Calculated properties

InTl (Imma), (110)-oriented surface, 11.3 Å thick film by GGA-PBE → mean distance to the nearest neighbour 3.308 Å, distance between the film's outermost nuclei 8.641 Å, shortest distance between two atoms 3.232 Å
HgCdSTe (R3m), Bi_Te, site fraction 1/7 by GGA-PBE (remark: doubtful) → net spin moment of the cell 0.241 μB, largest spin moment on one atom 0.105 μB
WHfTe8 (P422), (100)-oriented surface, 19.4 Å thick film by GGA-PBE → calculated band gap 0.0 eV
Cs3KCl4 (Pm-3m) by GGA-PBE → density 2.884 g/cm³, mean distance to the nearest neighbour 3.468 Å, lattice constant a 6.936 Å, mean distance from K to its 6 nearest neighbours 3.468 Å, mean distance from Cs to its 6 nearest neighbours 3.468 Å
α-Ga2O3 (R-3c), (0001)-oriented surface, 4.5 Å thick film by HSE06@PBE → calculated smallest direct gap 4.130 eV; vs experiment: bulk Ga2O3 (α (corundum), R-3c): smallest direct gap = 5.3 eV
LuLa3O6 (Cm) by r2SCAN meta-GGA (remark: doubtful) → hole mass (harmonic mean over directions) 2.807 m_e
Zn2SiO4 (I-42d), neutral V_Si, 28-atom simulation cell by r2SCAN meta-GGA → mean outward shift of the defect site's first shell of neighbours 0.208 Å, largest shift of a host atom 0.351 Å
W3NbS2Se6 (P3m1), P_Se (site 1 of 6), site fraction 1/18 by r2SCAN+D3(BJ) → lattice constant a 3.303 Å, lattice constant c 25.46 Å, mean distance from the doped site to its 3 nearest neighbours 2.402 Å, change in volume per atom -0.519 %
NbTaO5 (Pmn2_1), (100)-oriented surface, 5.8 Å thick film by GGA-PBEsol → surface energy 0.7 J/m²
Mg4S2SeTe (P3m1), neutral Se_Te, 32-atom supercell, referenced to the pure elements by r2SCAN meta-GGA (remark: doubtful: it includes the strain energy of another functional's geometry) → formation energy -1.0 eV
zinc-blende BiGa (F-43m), (110)-oriented surface, 9.0 Å thick film by GGA-PBEsol → mean distance to the nearest neighbour 2.733 Å, distance between the film's outermost nuclei 7.354 Å, shortest distance between two atoms 2.723 Å
Cu (Fm-3m), (110) surface, 8.9 Å film by EAM (force field) → surface energy 1.5 J/m²; vs experiment: Cu (Fm-3m): mean surface energy = 1.67 J/m² (solid-vapour, used for boundary data at 1065 C)
BiRuY (F-43m), (110)-oriented surface, 11.8 Å thick film by GGA-PBE → calculated band gap 0.0 eV
L11 CuNi, (10-10)-oriented surface, 5.7 Å thick film by GGA-PBEsol → density of states within about 0.2 eV of the Fermi level 1.093 states/eV per atom, largest spin moment on one atom 0.593 μB
SiC (Imm2) by r2SCAN meta-GGA → electron effective mass 0.31 electron masses; vs experiment: SiC (alpha, wurtzite, P63mc): electron mass = 0.6 m_e (300 K)
BAs, C_As in a sheet, site fraction 1/16 by GGA-PBEsol → work function 5.2 eV